BEEF-vdW gives SnAgZr$_{4}$C$_{2}$ (space group P$\bar{6}$m2, hexagonal) a N(E) within ~0.2 eV of E$_{F}$ of 0.592 states/eV per atom.
r²SCAN+SOC gives ordered Ta$_{0.5}$Nb$_{0.5}$Mo$_{4}$ (space group Cmmm, orthorhombic) a N(E) within ~0.2 eV of E$_{F}$ of 0.447 states/eV per atom.
DFT (LDA) gives NiIrW$_{2}$ (space group Pmmm, orthorhombic) a N(E) within ~0.2 eV of E$_{F}$ of 0.698 states/eV per atom and a mean Fermi velocity ⟨v$_{F}$⟩ of 3.747 10⁵ m/s.
optB88-vdW predicts that V5Ga (space group Cmmm) has a N(E) within ~0.2 eV of E$_{F}$ of 1.037 states/eV per atom.
rMS-RPBEl predicts that Ni$_{2}$As (space group P4/nmm, tetragonal) (in the unit cell of Cu$_{2}$As) has a N(E) within ~0.2 eV of E$_{F}$ of 0.984 states/eV per atom.
MS1 predicts that ordered TiIn$_{0.5}$Ga$_{0.5}$ (space group P4/mmm, tetragonal) (in the unit cell of Ti$_{2}$InAl) has a N(E) within ~0.2 eV of E$_{F}$ of 0.617 states/eV per atom and a mean Fermi velocity ⟨v$_{F}$⟩ of 3.802 10⁵ m/s.
GAM gives Ru$_{6}$TiW (space group P$\bar{6}$m2, hexagonal) a N(E) within ~0.2 eV of E$_{F}$ of 1.308 states/eV per atom.
DFT-r2SCAN gives PtRu$_{3}$Mo$_{2}$W$_{2}$ (space group Cmm2, orthorhombic) a N(E) within ~0.2 eV of E$_{F}$ of 0.890 states/eV per atom.
OFR2 predicts that AgGePSe (space group R3m, rhombohedral) has a N(E) within ~0.2 eV of E$_{F}$ of 0.178 states/eV per atom and a mean Fermi velocity ⟨v$_{F}$⟩ of 3.479 10⁵ m/s.
DFT (LDA) predicts that Hf4AuGeN2 (space group P-6m2) has a N(E) within ~0.2 eV of E$_{F}$ of 0.367 states/eV per atom.
rSCAN gives Al$_{2}$NiCo (space group P4/mmm, tetragonal) (in the unit cell of CoNiZn$_{2}$) a N(E) within ~0.2 eV of E$_{F}$ of 0.248 states/eV per atom, a mean Fermi velocity ⟨v$_{F}$⟩ of 8.050 10⁵ m/s, a DOS spin polarization near E$_{F}$ of 33.05 % and a largest single-site spin moment (m$_{max}$) of 0.953 Bohr magnetons.
DFT-r2SCAN gives Ti2GaC (space group R3m) a N(E) within ~0.2 eV of E$_{F}$ of 0.293 states/eV per atom and a mean Fermi velocity ⟨v$_{F}$⟩ of 4.813 10⁵ m/s.
DFT-HSE06 gives Cu3Au-type Ir$_{3}$Nb a N(E) within ~0.2 eV of E$_{F}$ of 0.235 states/eV per atom and a mean Fermi velocity ⟨v$_{F}$⟩ of 8.353 10⁵ m/s.
SCAN+rVV10 gives TiP-type zirconium monoarsenide (shear strain of +3.6% between the [11$\bar{2}$0] and [0001] directions) a N(E) within ~0.2 eV of E$_{F}$ of 0.304 states/eV per atom, a strain energy per atom of 9.637 meV/atom and a shear stress of 4.233 GPa.
DFT (LDA) predicts that Sr3AlO (space group Pm-3m) (on the lattice of Sr3InO) has a N(E) within ~0.2 eV of E$_{F}$ of 1.037 states/eV per atom.
MS0 predicts that Hf2InC MAX phase (space group P63/mmc) (at 16 GPa) has a N(E) within ~0.2 eV of E$_{F}$ of 0.228 states/eV per atom.
rev-vdW-DF2 gives Al$_{5}$CuTi$_{2}$ (space group Cmmm, orthorhombic) a N(E) within ~0.2 eV of E$_{F}$ of 0.341 states/eV per atom.
r²SCAN+SOC gives TaCu2 (space group P63/mmc) a N(E) within ~0.2 eV of E$_{F}$ of 0.647 states/eV per atom.
rVV10 predicts that GaZr$_{2}$Sb$_{3}$ (space group P$\bar{4}$m2, tetragonal) (shear strain of +1.2% between the [100] and [001] directions) has a N(E) within ~0.2 eV of E$_{F}$ of 0.377 states/eV per atom.
DFT-r2SCAN predicts that ordered GaP$_{0.5}$Sb$_{0.5}$ (space group P3m1, trigonal) (-0.5% axial strain in the [1$\bar{1}$00] direction) has a N(E) within ~0.2 eV of E$_{F}$ of 0.023 states/eV per atom, a strain energy per atom of 0.200 meV/atom and a longitudinal stress in uniaxial tension (+) or compression (−) of -0.539 GPa.
LAK predicts that delta-SnAu (space group P6$_{3}$/mmc, hexagonal) (+0.5% axial strain in the [11$\bar{2}$0] direction) has a N(E) within ~0.2 eV of E$_{F}$ of 0.307 states/eV per atom and a mean Fermi velocity ⟨v$_{F}$⟩ of 11.80 10⁵ m/s.
DFT-r2SCAN predicts that Au$_{2}$Pt$_{3}$ (space group R$\bar{3}$m, rhombohedral) (shear strain of +3% between the [11$\bar{2}$0] and [0001] directions) has a N(E) within ~0.2 eV of E$_{F}$ of 0.927 states/eV per atom, a strain energy per atom of 1.134 meV/atom and a shear stress of 0.780 GPa.
BEEF-vdW gives HfMgAs$_{2}$ (space group R$\bar{3}$m, rhombohedral) a N(E) within ~0.2 eV of E$_{F}$ of 0.187 states/eV per atom and a mean Fermi velocity ⟨v$_{F}$⟩ of 5.521 10⁵ m/s.
DFT-r2SCAN predicts that AuPd$_{2}$Sc$_{3}$ (space group P4/mmm, tetragonal) (in the unit cell of Sc$_{3}$Pd$_{2}$Ni) has a N(E) within ~0.2 eV of E$_{F}$ of 0.635 states/eV per atom, a Drude plasma energy ħω_p averaged over directions of 6.329 eV, a bare in-plane plasma frequency ω$_{p}$,ab of 6.517 eV, an intraband plasma frequency ω$_{p}$ (E ∥ c) of 5.936 eV, a ρ × λ (directional average) of 8.261 10⁻¹⁶ Ω m² and a basal-plane ρλ of 7.918 10⁻¹⁶ Ω m².